Simulation summary

DFT-r2SCAN predicts that Nb₂SnC MAX phase(10-10) surface has an electron work function of 3.72 eV.